Within one-shot HSE06 on r2SCAN+rVV10 orbitals and geometries, a substrate-free HfO2 film 6 cation layers thick, cut parallel to the (-111) plane of the monoclinic P21/c crystal (bare, doped with 1 Mg for Hf and 1 O vacancy per 44 Å² cell, dopants in the second cation layer) (remark: not checked against measurements; the k-mesh can miss a band edge) is found to have an ionization energy of the surface near the dopants of 7.77 eV, an ionization potential on the side away from the dopants of 7.60 eV, a surface electron affinity on the side of the slab closer to the dopants of 2.80 eV, an electron affinity of the far surface of 2.63 eV and a computed E_gap (counting any surface states) of 5.0 eV.

Within HSE06-D3(BJ)//r2SCAN+rVV10 with a ωB97M-V cluster correction, the reaction SiHCl(g) → SiHCl* (addition to dangling bonds; the Si atom bridges the two sites) at the two atoms of one dimer (bare Si and bare Si) on Si(001)-(2×1) with all other surface sites capped by H (2.36 nm² cell) (remark: not checked against measurements) is found to have a reaction energy relative to the separated reactants of -3.02 eV.

Ti-alloyed polar Pca2₁ Hf0.5Zr0.5O2 with Ti on 12.5% of cation sites (stress-free, one quasi-random Hf14Zr14Ti4O64 cell, single domain, axis 1 the long one and 3 along the polarization as counted from fluorite) was studied in HSE06 (remark: not checked against measurements; functionals disagree widely), where its piezoelectric tensor element e33 equals -3.11 C m⁻².

Within PBEsol ΔSCF on HSE06 geometries, an O atom (bonded to 2 Si at 1.61 to 1.62 Å with an angle of 157°; 4.7 Å into the amorphous SiO2 from the interface) in a stack of SiO2/strained-Si0.5Ge0.5(001) (in-plane lattice constant of Si) (remark: atoms' shifts narrowly missed their lab check; one small model of the interface; the alloy is an ordered stand-in) is found to have an oxygen 1s binding energy minus its average over the interior of the amorphous SiO2 layer of 0.13 eV, an initial-state O 1s CLS (vs. a-SiO2 interior average) of 0.19 eV and a final-state term of ΔEB(O 1s) relative to the mean line inside the a-SiO2 of -0.06 eV.